Calculated properties

When a cubic Hf$_3$N$_4$(321) slab is calculated with r2SCAN meta-GGA, the specific surface energy is 2.10 J m⁻². We ran r2SCAN+rVV10 on the (101) surface of PrAsTe (Pnma) (remark: 4f levels left out) and found that its valence band maximum below the vacuum level is 4.22 eV. When ZnInAsTe (R3m, rhombohedral) is calculated with GLLB-SC, the theoretical offset of the lowest direct bandgap above the fundamental bandgap with the GLLB-SC functional is 0.00 eV. When Cs$_2$Pt (P6$_3$/mmc, hexagonal) is calculated with r2SCAN meta-GGA, the ρ is 6.71 g/cc and the cohesive energy is 2.43 eV atom⁻¹. When Sn$_2$O(CN$_2$) (Pccn, orthorhombic) is calculated with HSE06 hybrid DFT, the theoretical E$_g$^dir is 2.10 eV and the theoretical band gap with SOC is 1.70 eV. When MnTe$_7$Se$_8$O$_{32}$ (P1, triclinic) is calculated with r2SCAN meta-GGA, the E$_f$ is -0.94 eV atom⁻¹. We ran a fit to the RPA's screening (on r2SCAN's bands) on Rb$_2$TiW$_3$O$_{12}$ (R$\bar{3}$m, rhombohedral) and found that its range-separation parameter μ is 1.27 Å⁻¹. When Mg$_3$CrV$_{16}$O$_{36}$ (P1, triclinic) is calculated with r2SCAN+U, the rigidity modulus is 42 GPa and the Young's modulus E is 106 GPa. We ran r2SCAN with the RPA's correction on a neutral Al vacancy ($\mathrm{V_{Al}}$) in Os$_3$AlSi$_2$ (P4/mmm, tetragonal) and found that its RPA-corrected aluminum vacancy formation energy is 3.86 eV. We ran r2SCAN meta-GGA on Hg3ZnSe4 (I-42m) and found that its V/N is 27.6 Å³/atom. We ran r2SCAN meta-GGA on Zn$_{15}$Ge$_{16}$BiP$_{32}$ (I$\bar{4}$, tetragonal) and found that its ρ is 4.27 g/cc, its decomposition energy ΔE$_d$ (compound minus competing phases) is 43 meV atom⁻¹, its cohesive energy is 3.27 eV atom⁻¹ and its electronic density of states at the Fermi level N(E$_F$) is 0.16 per eV per atom. We ran RPBE on a BaCu$_3$O$_4$(110) slab (Cmmm, orthorhombic) (remark: relaxed again to a volume 9% larger than its try's) and found that its RPBE-calculated adsorption energy E$_{ads}$ for OH is -0.14 eV.